First-principles data

r2SCAN meta-GGA gives Sr4In2O7 [P21/c] a magnetization M of 0.00 μ_B/atom. HSE06+D3 gives Na2PtSe2 [Cmc21] a magnetization M of 0.00 μ_B/atom. r2SCAN meta-GGA predicts that tetragonal YRhGa$_{3}$Ge [I4/mmm, #139] has a magnetization M of 0.00 μ_B/atom. r2SCAN meta-GGA predicts that rhombohedral PbNiF$_{6}$ [R-3, #148] has a magnetization M of 0.00 μ_B/atom. HSE06 hybrid DFT predicts that orthorhombic CuHgInTe$_{3}$ [C222$_{1}$, #20] has a magnetization M of 0.00 μ_B/atom. r2SCAN meta-GGA predicts that SrPdAu [Imma] has a magnetization M of 0.00 μ_B/atom. r2SCAN meta-GGA predicts that Be2SnSiSb4 [I-4] has a magnetization M of 0.00 μ_B/atom. HSE06+D3 predicts that orthorhombic SmRuH$_{4}$ [Cmcm, #63] (remark: 4f moments left out) has a magnetization M of 0.00 μ_B/atom. r2SCAN+U gives Cu5SnO4(BO3)2 [P21/c] (remark: the magnetic order is undecided) a magnetization M of 0.06 μ_B/atom. rev-vdW-DF2 gives triclinic HgZrS$_{2}$ [P-1, #2] a magnetization M of 0.00 μ_B/atom. r2SCAN meta-GGA predicts that tetragonal CaHgZn$_{2}$S$_{4}$ [I-42m, #121] has a magnetization M of 0.00 μ_B/atom. r2SCAN meta-GGA gives orthorhombic Ru$_{5}$Si$_{3}$ [Pbam, #55] a magnetization M of 0.00 μ_B/atom. r2SCAN meta-GGA predicts that monoclinic Ca$_{2}$Zr$_{3}$O$_{8}$ [C2/m, #12] has a magnetization M of 0.00 μ_B/atom. r2SCAN meta-GGA predicts that hexagonal Hf$_{2}$CBi [P6$_{3}$/mmc, #194] has a magnetization M of 0.00 μ_B/atom. r2SCAN meta-GGA gives Li4ReO5 [I4/m] a magnetization M of 0.00 μ_B/atom. r2SCAN meta-GGA predicts that Ta3B4 [Immm] has a magnetization M of 0.00 μ_B/atom.